formula & system & functional & remark & 77Se isotropic hyperfine interaction at the main spin-bearing atom, charge state +1 [MHz] \\
\hline
Se-substituted N dangling bond with two Si back-bonds near the Si3N4/polar GaN interfaces & 5.4 Å into the amorphous Si3N4 from interface 1, the Ga face, (0001), of GaN against Si3N4 & HSE06 & one site in one model; this method missed its lab check & 203.9 \\